Calculated properties

the protolytic elimination of HF from InF₂I + HI to form InFI₂ in the gas phase was studied in ωB97X-D3(BJ), where its In-I distance (new bond, first product) equals 2.58 Å, its Mayer bond order of the first product's new indium–iodine bond equals 1.13, its Hirshfeld charge of In in the first product equals 0.58 e, its H–F internuclear separation for the new bond in the second-listed product equals 0.93 Å and its H–F Mayer bond order in the second product (new bond) equals 0.97.